Formula; Space group; Theory; Remark; Result
CuGa4InSe8; P-42m; r2SCAN+rVV10; -; harmonic mean of the directional hole effective masses 1.080 m₀
HgPbSSe; P63mc; r2SCAN meta-GGA; -; harmonic mean of the directional hole effective masses 0.602 m₀
As2Au2Cs3K; Pm; r2SCAN+D4; -; harmonic mean of the directional hole effective masses 1.427 m₀
Cd4MgTe5; I-4m2; DFT (PBEsol); -; "harmonic mean of the directional hole effective masses 0.197 m₀; G_Hill 13.47 GPa; Young's modulus (Voigt–Reuss–Hill average) 36.36 GPa; elastic tensor component C11 62.74 GPa; elastic tensor component C12 24.35 GPa"
Cs2MgPbSe4; I-42m; LDA+SOC; -; harmonic mean of the directional hole effective masses 0.439 m₀
AuCl2IK2Rb2; P2/m; rev-vdW-DF2; doubtful; harmonic mean of the directional hole effective masses 1.644 m₀
AsB6P2Sb3; P3m1; r2SCAN meta-GGA; -; harmonic mean of the directional hole effective masses 0.258 m₀
Al4Sb2SnTe; I-42m; r2SCAN meta-GGA; -; "harmonic mean of the directional hole effective masses 0.209 m₀; maximum zone-centre phonon frequency ω_max of the modelled cell 339.8 cm⁻¹"
CuGaSTe; I212121; DFT (PBEsol); doubtful: the gap is so narrow that the bands may be inverted; harmonic mean of the directional hole effective masses 0.123 m₀
Cl6In2Pb; R3; DFT (PBEsol); -; "harmonic mean of the directional hole effective masses 2.325 m₀; G_Hill 4.02 GPa; Young's modulus (Voigt–Reuss–Hill average) 10.53 GPa; elastic tensor component C11 12.46 GPa; elastic tensor component C12 7.02 GPa"
Mo3O12W; P1; HISS; doubtful; harmonic mean of the directional hole effective masses 1.458 m₀
Au2MgSSe3Sn; Cm; r2SCAN meta-GGA; -; harmonic mean of the directional hole effective masses 0.158 m₀